DFT results

PBEsol predicts that BaPt₃Si (space group P4/nmm) has a density of states within about 0.2 eV of the Fermi energy of 0.256 states/eV per atom, a shear modulus (VRH average) of 54.76 GPa, an E_VRH of 144.8 GPa, an elastic stiffness coefficient c11 of 197.5 GPa, an elastic stiffness coefficient c12 of 74.34 GPa and an elastic stiffness coefficient c13 of 119.1 GPa.